Task: estimate the HSE06 hybrid DFT result for PS5Cl (space group #1).
Answer: calculated Eg 3.32 eV

Experimentally, Ni(OH)2 (P-3m1) has an optical gap of 3.7 eV (approximate, p-type, discharged electrode material, optical absorption).
Task: estimate the HSE06 hybrid DFT result for Ni(OH)2 (space group #164).
Answer: calculated Eg 4.87 eV

Q: What does r2SCAN meta-GGA give for LiPuZrS4 (space group Imma)?
A: The local magnetic moment on Pu is 4.66 μB and the local magnetic moment on Zr is 0.06 μB.

Q: What does r2SCAN meta-GGA give for CaAg2Ga2 (space group P4/nmm)?
A: The zz component of the Ca electric-field-gradient tensor in its principal axis system is 1.00 ×10²¹ V/m², the calcium electric field gradient (EFG) asymmetry parameter is 0.00, the size of the Ca NMR quadrupolar coupling CQ is 0.987 MHz and the frequency of the uppermost Ca NQR line is 0.211 MHz.

Q: What does r2SCAN meta-GGA give for Ca9Sn5 (space group #148)?
A: The energy above the convex hull is 14 meV per atom, the atomization energy per atom is 3.25 eV/atom, the density ρ is 3.53 g cm⁻³ and the energy of formation including the spin-orbit interaction is -0.751 eV/atom.

Task: estimate the r2SCAN meta-GGA result for La2Ga (space group #62).
Answer: shear modulus 19.0 GPa, Young's modulus 49.4 GPa, Poisson's ratio σ 0.30, density ρ 6.51 g cm⁻³, bulk modulus B 41.4 GPa and Ranganathan–Ostoja-Starzewski anisotropy index 0.09

Q: What does r2SCAN meta-GGA give for TiNiPdGa (space group F-43m)?
A: The formation energy from the elements is -0.57 eV/atom.

Q: What does r2SCAN meta-GGA give for CoIrSb2 (space group #164)?
A: The real relative permittivity (n² − k²) at 633 nm is -2.7 and the imaginary part of the dielectric constant at a wavelength of 633 nm is 15.